DFT results

| formula | space group | system | method | surface energy [J/m2] |
|---|---|---|---|---|
| Co2ZnGa4Ge(111) slab | P2, #3 | nonmagnetic calculation | r2SCAN+rVV10 | 1.24 |
| Ba3Ti3O6(BO3)2(21-31) slab | P-62m, #189 | - | r2SCAN meta-GGA | 1.11 |
| Mg3ZrSn4I18(0001) slab | P3, #143 | - | r2SCAN meta-GGA | 0.02 |
| CdAl2SiP4(121) slab | I-4, #82 | - | r2SCAN+rVV10 | 1.10 |
| ZrNbN2(210) slab | P4/nmm, #129 | - | r2SCAN meta-GGA | 1.78 |
| CaSiN2(102) slab | I-42d, #122 | - | r2SCAN meta-GGA | 1.90 |
| SbI(60-1) slab | C2/m, #12 | - | r2SCAN+rVV10 | 0.15 |
| ScIn3(PO4)4(110) slab | P-4m2, #115 | - | r2SCAN meta-GGA | 0.92 |
| Sm3Ru4Ge13 | P-4m2 | (001) surface | r2SCAN meta-GGA | 0.72 |
| Th2O2S(0001) slab | P-3m1, #164 | - | r2SCAN meta-GGA | 0.97 |
| Heusler TiMnCo2(210) slab | Fm-3m, #225 | - | r2SCAN meta-GGA | 2.71 |
| TlCo2PtO6(001) slab | Cmcm, #63 | - | r2SCAN meta-GGA | 0.20 |